Computed values

Compound, Space group, Functional, Remark, Total magnetic moment per atom [μB/atom]
monoclinic Ti3ZrN, Cm, r2SCAN meta-GGA, -, 0.00
hexagonal NbAs, P-6m2, r2SCAN meta-GGA, -, 0.00
cubic In2Zr3N, P4_132, r2SCAN meta-GGA, the magnetic order is undecided, 0.07
Ba8Zn7Mo(CO3)8F16, Pm, r2SCAN meta-GGA, the magnetic order is undecided, 0.03
monoclinic Bi2Sr2O2S3, C2/m, r2SCAN meta-GGA, -, 0.00
triclinic Al4Mn3La12Se28, P1, r2SCAN meta-GGA, the magnetic order is undecided, 0.06
rhombohedral ZrB, R-3m, r2SCAN+D4, -, 0.00
trigonal VSc15C8, P3m1, DFT (PBEsol), -, 0.00
rhombohedral Sn2NaP2, R-3m, vdW-DF3-opt2, -, 0.00
monoclinic Nb2Y5O12, C2/m, r2SCAN+rVV10, -, 0.00
CuAu-type GaInP2, -, r2SCAN+rVV10, -, 0.00
monoclinic NiSr2TeO6, P2_1/c, r2SCAN+U, -, 0.00
chalcopyrite MgSiAs2, I-42d, r2SCAN+rVV10, -, 0.00
rhombohedral Fe17Gd2C3, R-3m, r2SCAN meta-GGA, -, 1.26
tetragonal Bi2SnAl4Te, I-42m, r2SCAN+rVV10, -, 0.00
tetragonal GaAgI4, I-4, r2SCAN+rVV10, -, 0.00
Li2SnN2, P-3m1, r2SCAN meta-GGA, -, 0.00
tetragonal CuPdZr, I4mm, r2SCAN+rVV10, -, 0.00
orthorhombic CuRbSe4, P2_12_12_1, r2SCAN meta-GGA, -, 0.00
trigonal BiAu2Pd3, P-3m1, r2SCAN meta-GGA, -, 0.00
orthorhombic Ce2CaB2N4, Immm, r2SCAN meta-GGA, -, 0.00
Hg4CdTeSe4, I-4m2, r2SCAN+rVV10, -, 0.00
LaMg5Pd2, Immm, MS2, -, 0.00
tetragonal InHg2AgS4, I-4, r2SCAN+rVV10, -, 0.00